Crystal  Space group  System  Method  Remark  Transition level above valence band (-2/-3) [eV]  Transition level below conduction band (-2/-3) [eV]
InGaZnO4  P2/m  vacancy of In, with its cations ordered, on the In site with 6 O neighbours at a mean 2.19 Å, net spin 1 μB at charge -2 and 0 μB at charge -3  DFT-r2SCAN  this method missed its lab check  0.71  1.09